{"compound": "cyclo[CCHCHCHCHCH] adsorbed on Si-terminated tetragonal WSi2(112) precovered with 14.5 Si per nm²", "system": "surface cell area 1.24 nm²", "method": "r²SCAN+rVV10//rev-vdW-DF2", "remark": "the same calculation in rev-vdW-DF2 missed its lab check on clean surfaces; the surface itself rearranges; the layer rearranges into a lower form than its reference; the search may have missed a lower arrangement of the layer", "formation energy relative to CH4(g) and H2(g) [eV]": 6.28, "change in adsorption energy relative to the clean surface (positive = weaker binding) [eV]": -0.19}
{"compound": "O(ads) on Mo(321) with an existing C6H6 coverage of 1.2 nm⁻²", "system": "surface cell area 1.67 nm²", "method": "optB88-vdW//rev-vdW-DF2", "remark": "the same calculation in rev-vdW-DF2 missed its lab check on clean surfaces", "formation energy relative to H2O(g) and H2(g) [eV]": -2.07}
{"compound": "one H₂O added to a-Ga-Zn-O (Ga:Zn = 1:1), either as a molecule or as 2 OH", "system": "at a site beside a void where it rests at charge 0 as two hydroxyls, with O bonded to Zn at 2.01 Å, Zn at 2.04 Å, Zn at 2.07 Å, and O bonded to Zn at 1.95 Å, Zn at 1.97 Å, Zn at 2.15 Å, Fermi level at the conduction band minimum, against water vapour", "method": "DFT-HSE06", "remark": "a learned potential made the glass; not checked against measurements, and a related check on crystals missed; without dispersion; one site in one model; includes a lasting rearrangement of the glass", "ΔEf (charge 0) [eV]": -1.39}
{"compound": "an O vacancy near the interface of HfO2 on GaAs(110)", "system": "5.4 Å into the amorphous HfO2 from interface 1, the upper (110) face of GaAs against HfO2, at a site bonded to 3 Hf, Fermi level at the VBM of GaAs, against O2 molecules", "method": "DFT-HSE06", "remark": "one site in one model; not checked against measurements", "ΔEf, charge state +1 [eV]": 5.42, "ΔEf, charge state 0 [eV]": 6.48}
{"compound": "Hf(CH3O)(MeCp) adsorbed on Hf/N-terminated HfN(100)", "method": "optB88-vdW//rev-vdW-DF2", "remark": "the same calculation in rev-vdW-DF2 missed its lab check", "formation energy relative to Hf(s), CH4(g), H2O(g) and H2(g) [eV]": 3.50}
{"compound": "interstitial C near the interface of SiO2 on the polar faces of 4H-SiC (model 3)", "system": "4.9 Å into the amorphous SiO2 from interface 1, the Si face, (0001), of 4H-SiC against SiO2, bonded to 1 O + 1 Si at charge +2, bonded to 1 O + 2 Si at charge -1, Fermi level at the VBM of 4H-SiC, against graphite", "method": "DFT-r2SCAN", "remark": "one site in one model; includes a wider rearrangement of the stack; not checked against measurements", "ΔEf, charge state 0 [eV]": 4.78, "ΔEf, charge state -1 [eV]": 6.95}
{"compound": "near-interface H interstitial in GeO2/Ge(110)", "system": "1.8 Å into the amorphous GeO2 from interface 2, bonded to 1 O at charge +1, bonded to 1 O at charge -1, Fermi level at the VBM of Ge, against H2 molecules", "method": "DFT-HSE06", "remark": "one site in one model; its depth differs with its charge; not checked against measurements", "ΔEf, charge state +1 [eV]": -0.21}
{"compound": "an O vacancy near the interface of SiO2 on relaxed Si0.25Ge0.75(001)", "system": "4.4 Å into the amorphous SiO2 from interface 2, at a site bonded to 2 Si, Fermi level at the VBM of Si0.25Ge0.75, against O2 molecules", "method": "DFT-HSE06", "remark": "one site in one model; not checked against measurements", "ΔEf, charge state 0 [eV]": 5.21}
{"compound": "cyclo[CH2CH2CH2CHCHCH] adsorbed on Al/Ru-terminated RuAl(110)", "method": "optB88-vdW//rev-vdW-DF2", "remark": "the same calculation in rev-vdW-DF2 missed its lab check", "formation energy relative to CH4(g) and H2(g) [eV]": 4.25}
{"compound": "Ir adatom, Ir(100) substrate", "method": "optB88-vdW//rev-vdW-DF2", "remark": "the same calculation in rev-vdW-DF2 missed its lab check", "formation energy against Ir(s) [eV]": 0.74}
{"compound": "CH2 adsorbed on Si-terminated PtSi(011) (axes b < a < c) precovered with 3.8 CH3 per nm²", "system": "surface cell area 1.58 nm²", "method": "optB88-vdW//rev-vdW-DF2", "remark": "the same calculation in rev-vdW-DF2 missed its lab check on clean surfaces", "formation energy relative to CH4(g) and H2(g) [eV]": 0.91}
{"compound": "CHCC/Rh(100) adsorption system", "method": "rev-vdW-DF2", "remark": "this method missed its lab check", "formation energy relative to CH4(g) and H2(g) [eV]": 3.79}
{"compound": "Al(C2H5)(dmap) adsorbed on Al/Cu-terminated η2-CuAl(001) (axes b < c < a)", "system": "dmap: 1-dimethylamino-2-propoxide", "method": "rev-vdW-DF2", "remark": "this method missed its lab check", "formation energy E_f with respect to solid aluminum and gaseous CH4, H2O, NH3 and H2 [eV]": 2.81}
{"compound": "O vacancy near an interface of the HfO2/SiO2/Si(001) stack", "system": "0.4 Å into the amorphous SiO2 from interface 3, the second interface of SiO2 with HfO2, at a site bonded to 2 Hf + 1 Si, Fermi level at the VBM of Si, against O2 molecules", "method": "HISS", "remark": "one site in one model; not converged with the cell's size; not checked against measurements", "ΔEf, charge state +2 [eV]": 5.99}
{"compound": "oxygen vacancy (V_O) in the vicinity of the Al2SiO5/GaN(0001) interface", "system": "0.8 Å into the amorphous Al2SiO5 from interface 1, the Ga face, (0001), of GaN against Al2SiO5, at a site bonded to 2 Al + 1 Ga, Fermi level at the VBM of GaN, against O2 molecules", "method": "HISS", "remark": "one site in one model; a lower structure may be missing; not checked against measurements", "ΔEf, charge state +2 [eV]": -0.58}
{"compound": "a-In2O3:O_i", "system": "mean over sites, Fermi level at the conduction band minimum, against ½O2", "method": "HISS", "remark": "a learned potential made the glass; not checked against measurements, and a related check on crystals missed", "ΔEf (charge -2) [eV]": -1.23}
{"compound": "interstitial O near the a-ZrO2/a-Al2O3 interface", "system": "5.3 Å from interface 1 on the amorphous ZrO2 side, Fermi level at the a-ZrO2 VBM, O2 molecules as reference, 3 Zr neighbours (q = +2), 3 Zr neighbours (q = -2)", "method": "DFT-HSE06", "remark": "one site in one model; not checked against measurements", "ΔEf, charge state 0 [eV]": 0.25}
{"compound": "interstitial H near the a-Al2O3/a-Si3N4 interface", "system": "d = 4.6 Å from interface 1 into a-Al2O3, bonding: 1 O (q = +1), 1 Al (q = -1), EF = VBM of a-Si3N4, reference: molecular H2", "method": "HISS", "remark": "one site in one model; the H stays a proton, with its electrons on the stack's own atoms; not checked against measurements", "ΔEf, charge state 0 [eV]": 1.82}
{"compound": "interstitial F near the a-Al2O3/a-InGaZn4O7 interface", "system": "5.3 Å into the amorphous Al2O3 from interface 1, bonded to 2 Al at charge +1, bonded to 1 Al at charge -1, Fermi level at the VBM of amorphous InGaZn4O7, against F2 molecules", "method": "HISS", "remark": "one site in one model; its depth differs with its charge; not checked against measurements", "ΔEf, charge state -1 [eV]": 0.58}
{"compound": "SiH3SiH2SiH2 adsorbed on Ni/Si-terminated NiSi(111) precovered with 1.9 acac per nm²", "system": "1.54 nm² cell, acac: acetylacetonate", "method": "optB88-vdW//rev-vdW-DF2", "remark": "the same calculation in rev-vdW-DF2 missed its lab check on clean surfaces", "formation energy relative to SiH4(g) and H2(g) [eV]": -0.93}
{"compound": "Ga on Si's site near the interface of Si3N4 on the polar faces of Al0.25Ga0.75N", "system": "5.6 Å into the amorphous Si3N4 from interface 1, the metal face, (0001), of Al0.25Ga0.75N against Si3N4, at a site bonded to 4 N, Fermi level at the VBM of Al0.25Ga0.75N, against α-Ga and Si", "method": "DFT-HSE06", "remark": "one site in one model; a hybrid's energy for a metal is a doubtful reference; not checked against measurements", "ΔEf, charge state 0 [eV]": 1.86, "ΔEf, charge state -1 [eV]": 3.49}
{"compound": "N on O's site near the interface of amorphous HfO2 on amorphous In3GaZn2O8", "system": "6.4 Å into the amorphous In3GaZn2O8 from interface 1, at a site bonded to 1 Ga + 2 In + 1 Zn, Fermi level at the VBM of amorphous In3GaZn2O8, against N2 molecules and O2 molecules", "method": "HISS", "remark": "one site in one model; includes a wider rearrangement of the stack; not checked against measurements", "ΔEf, charge state +3 [eV]": -1.52, "ΔEf, charge state +2 [eV]": 0.06, "ΔEf, charge state +1 [eV]": 3.10}
{"compound": "HCO on Ru(0001) in the presence of preadsorbed Cp (1.3 × 10¹⁴ cm⁻²)", "system": "surface cell area 1.59 nm²", "method": "rev-vdW-DF2", "remark": "this method missed its lab check on clean surfaces; an adsorbed state may be short-lived", "formation energy relative to CH4(g), H2O(g) and H2(g) [eV]": 1.13}
{"compound": "SiIOC(CH3)(CHC(CH3)(O)) adsorbed on Sc/Si-terminated ScSi(010) (axes c < a < b)", "method": "rev-vdW-DF2", "remark": "this method missed its lab check; some starts fell apart, so it may be short-lived", "formation energy with gas-phase CH4, H2O, SiH4, HI and H2 molecules as reference [eV]": 0.57}
{"compound": "O_i in a-In-Zn-O (In:Zn = 5:1)", "system": "at a site where it rests at charge 0 as a peroxide ion, with O bonded to In at 2.31 Å, In at 2.36 Å, In at 2.42 Å, and O bonded to Zn at 2.06 Å, In at 2.20 Å, In at 2.39 Å, Fermi level at the conduction band minimum, against ½O2", "method": "DFT-HSE06", "remark": "a learned potential made the glass; not checked against measurements, and a related check on crystals missed; one site in one model", "ΔEf (charge -2) [eV]": -0.14}
{"compound": "near-interface O interstitial in Si2N2O/Si(001)", "system": "1.8 Å into the Si from interface 2, bonded to 2 Si at charge 0 and to 2 Si at charge -2, EF at the Si VBM, vs. O2 molecules", "method": "HISS", "remark": "one site in one model; not checked against measurements", "ΔEf, charge state 0 [eV]": -4.01, "ΔEf, charge state -1 [eV]": 0.36, "ΔEf, charge state -2 [eV]": 1.26}
{"compound": "SiH2Cl on Si-terminated tetragonal MoSi2(112) in the presence of preadsorbed iodine (5.6 × 10¹⁴ atoms/cm²)", "system": "surface cell area 1.24 nm²", "method": "optB88-vdW//rev-vdW-DF2", "remark": "the same calculation in rev-vdW-DF2 missed its lab check on clean surfaces; the surface itself rearranges; the layer rearranges into a higher form than its reference, and a lower one may exist; an adsorbed state may be short-lived; the search may have missed a lower arrangement of the layer", "formation energy relative to SiH4(g), HCl(g) and H2(g) [eV]": -0.73, "change in adsorption energy relative to the clean surface (positive = weaker binding) [eV]": 1.00}
{"compound": "near-interface H interstitial at Si3N4 on GaN(1-100)", "system": "3.4 Å into the amorphous Si3N4 from interface 2, bonded to 1 N at charge +1, bonded to 1 Si at charge -1, Fermi level at the VBM of GaN, against H2 molecules", "method": "DFT-HSE06", "remark": "one site in one model; the H stays a proton, with its electrons on the stack's own atoms; not checked against measurements", "ΔEf, charge state 0 [eV]": 1.30}
{"compound": "SiHI2* on TaSi2(10-12) (Si-terminated) with 6.5 I per nm² pre-adsorbed", "system": "surface cell area 1.53 nm²", "method": "RPBE//rev-vdW-DF2", "remark": "the same calculation in rev-vdW-DF2 missed its lab check on clean surfaces; the surface itself rearranges; the layer rearranges into a higher form than its reference, and a lower one may exist; the search may have missed a lower arrangement of the layer", "formation energy relative to HI(g), SiH4(g) and H2(g) [eV]": 0.61}
{"compound": "Cl on O's site in amorphous In-Ga oxide (In:Ga = 1:5)", "system": "at an O site originally bonded to Ga at 1.85 Å, Ga at 1.90 Å, Ga at 1.91 Å, Fermi level at the conduction band minimum, against ½Cl2 and ½O2", "method": "DFT-HSE06", "remark": "a learned potential made the glass; not checked against measurements; one site in one model; includes a lasting rearrangement of the glass", "ΔEf (charge +1) [eV]": 3.52, "ΔEf (charge -1) [eV]": 4.56}
{"compound": "chlorine substituting for oxygen in amorphous indium zinc oxide with In:Zn = 1:1", "system": "O site, pre-defect bonds to In of 2.08/2.12/2.15 Å, EF = EC, vs. ½Cl2 and ½O2", "method": "DD-PBE0", "remark": "a learned potential made the glass; not checked against measurements; one site in one model; may include the glass's own relaxation; includes a lasting rearrangement of the glass", "ΔEf (charge +1) [eV]": 1.31}
{"compound": "Ir(Me-amd)(CO) adsorbed on Si-terminated IrSi(011) (axes b < a < c) precovered with 15.3 Si per nm²", "system": "1.57 nm² cell, Me-amd: N,N'-dimethylacetamidinate", "method": "optB88-vdW//rev-vdW-DF2", "remark": "the same calculation in rev-vdW-DF2 missed its lab check on clean surfaces; the surface itself rearranges; the layer is metastable", "formation energy E_f with respect to solid iridium and gaseous CH4, NH3, H2O and H2 [eV]": 3.16, "change in adsorption energy relative to the clean surface (positive = weaker binding) [eV]": -0.60}